charge-compensated Ca-doped tetragonal ZrO2 (P42/nmc) with Ca on 3.12% of cation sites and vacancies on 1.56% of O sites (polar-phase (111) in-plane lattice, ε_∥ = +2%, this phase in its lowest-energy epitaxial orientation, single quasirandom Zr31CaO63 supercell) was studied in LDA (remark: not checked against measurements; the tetragonal cell is distorted, and is tetragonal only on average), where its mean high-frequency relative permittivity equals 5.45.

Within HSE06 on r2SCAN geometries, an O atom (neighbours Ga at 1.84 Å (which has 4 O), Zn at 1.92 Å (3 O), Zn at 1.94 Å (5 O); 2.42 Å from the defect) at interstitial H (charge 0; as H on metal; nearest metals Zn at 1.7 Å, Zn at 2.0 Å, Ga at 2.7 Å, Zn at 2.9 Å and In at 3.2 Å) in non-crystalline InGaZnO4 (remark: a learned potential made the glass; this form is never the stable one in HSE06) is found to have a spin-up minus spin-down s-electron count in the atomic PAW sphere of 0.004 electrons and a p-projected spin density integrated over the atomic PAW sphere of 0.130 electrons.

B on F's site in rhombohedral YOF (space group R-3m) was studied in G₀W₀@r2SCAN + r2SCAN relaxation energies (remark: a charge may not be stable; an unsure finite-size correction; the carriers may be the host's own; the host's gap may be too narrow; not converged with the cell's size; not checked against measurements), where its transition level ε(4-/3-) measured from the VBM equals 6.91 eV.

Within HISS, V_O + H + F near the a-SiO2/a-InGaZnO4 interface (model 2) (0.5 Å into the a-InGaZnO4 from interface 1) (remark: one site in one model; includes a wider rearrangement of the stack; a lower structure may be missing; not checked against measurements) is found to have a ΔE of passivation exchanging atoms with molecular H2 and F2 (negative means exothermic), E_F = midgap of amorphous InGaZnO4 of -5.46 eV and a passivation reaction energy (negative if exothermic) from HF (Fermi level at mid-gap of amorphous InGaZnO4) of -2.41 eV.

Within LAK on r2SCAN geometries, an O atom (bonded to 1 In and 3 Zn at 1.89 to 2.29 Å) in In-Ga-Zn oxide (amorphous, 3:1:2 metal atomic ratio) (undefected host, quenched structure no. 4) (remark: such values missed their lab check; a learned potential made the glass) is found to have a NQCC C_Q for ¹⁷O of -3.60 MHz.

Within r2SCAN-D4//ωB97X-D3(BJ), the Fe(CO)2 + H channel of gas-phase FeH(CO)2 dissociation (remark: not checked against measurements; the double hybrid and the other functionals disagree; a ground state's spin is unsure) is found to have a 0 K bond dissociation energy of 2.53 eV.

Within r2SCAN-D4//ωB97X-D3(BJ), the gas-phase dissociative electron attachment e⁻ + SiMe3(Me-amd) → SiMe3⁻ + Me-amd (Me-amd: N,N'-dimethylacetamidinato) (remark: not checked against measurements) is found to have a thermochemical threshold at 0 K of 3.05 eV.

A surface Si atom (bonded to 3 Si, and to N of the adsorbate; 0.3 Å below the adsorbate-free surface's top heavy atom; one of 2 alike) beside intact adsorbed Ta(NMe2)5 on bare Si(100), with buckled dimers (p(2×2)) (coverage 0.85 per nm²) was studied in PBEsol ΔSCF on r2SCAN+rVV10 geometries (remark: its lab check passed, but had no case like this; partly dissociated, with a bond stretched by over 18%; at best metastable, as a reacted form is lower), where its binding energy E_b of the silicon 2p3/2 level with respect to the vacuum level of the surface without adsorbates (calibrated to one measured line) equals 104.96 eV and its Si 2p3/2 binding energy shift relative to the substrate peak equals 0.62 eV.